Simulation summary

MACE-MPA-0 (machine-learned potential) run on FePt3 (space group No. 221), on the lattice of Ni3Fe finished: longitudinal sound velocity v_l (polycrystalline) = 7.533 km s⁻¹, shear sound speed (polycrystalline) = 3.809 km s⁻¹, elastic Debye temperature θ_D = 568.9 K
AM05 run on Al2NP (space group No. 156) (remark: doubtful) finished: modulus of rigidity (Hill average) = 55.75 GPa, VRH Young's modulus = 144.1 GPa, elastic stiffness constant C11 = 183.5 GPa, elastic stiffness constant C12 = 80.50 GPa, elastic stiffness constant C13 = 67.77 GPa, elastic stiffness constant C33 = 249.9 GPa
mBJ run on BiNbLi2O6 (space group No. 146) finished: average electron effective mass = 1.06 m_0
HSEsol run on Zr3TiO8 (space group P4/mmm) finished: calculated E_g = 2.9 eV
LDA run on cubic PdS2 finished: K_0 = 127 GPa
PBE run on In2PAs (space group Pmm2) finished: enthalpy of formation = -0.2 eV per atom
PBEsol run on MnFe3Pt2Co2 (space group Pmmm) finished: mean atomic volume = 12 Å³/atom
LDA run on HfSc2SrO6 (space group No. 123) finished: calculated smallest direct gap = 1.640 eV
EAM (force field) run on PtCu2Al2 (space group R3m) (remark: doubtful: it relaxed to a cell whose proportions differ from the given one's by over 8%) finished: K_0 = 119 GPa
PBEsol run on Zn2SSe (space group R3m), at 3 GPa finished: lattice parameter a = 3.833 Å, cell length c = 18.81 Å, calculated density = 5.033 g/cm3, mean distance to the closest neighbouring atom = 2.319 Å, shortest Zn–neighbor distance in the first coordination shell = 2.287 Å, distance from Zn to its farthest first-shell neighbor = 2.408 Å
MACE-MPA-0 (machine-learned potential) run on Ni2PtCoFe4 (space group No. 123) finished: K_0 = 182 GPa
GFN1-xTB (tight binding) run on Ti2CN (space group No. 65), +4.5% shear strain between [100] and [010] finished: strain energy = 7.096 meV/atom, shear stress σ_s = 5.310 GPa